Calculated properties

Compound  Symmetry  Case  Theory  Result
Mg3PdAu5Zn3  Imm2  +1% uniaxial strain along [100]  r²SCAN  mean atomic volume 16.2 A^3/atom
γ-TeO2  P212121  +1% uniaxial strain along [001]  HSE06  d_max from O to its first coordination shell 2.070 Å; ⟨ε_⊥⟩ -0.190 %
CdHfF6  P4/mmm  P4/mmm order with 33% unlike pairs  PBEsol  R at 589 nm 3.046 %; optical constant n at 589 nm 1.423; k (589 nm) 0.002; optical constant n at 193 nm 1.654; k (193 nm) 0.242
CrRh₄NiZn₂  P4/mmm, no. 123  -  TASK  DOS within ~0.2 eV of E_F 0.967 states/eV per atom